First-principles data

1. Be-Ga-Ti compound BeGa2Ti3 [#164]: DFT-PBEsol (remark: doubtful: the cell and its end members may not have kept one structure) formation energy referenced to the Pm-3m phases of BeTi and GaTi 6.095 meV atom⁻¹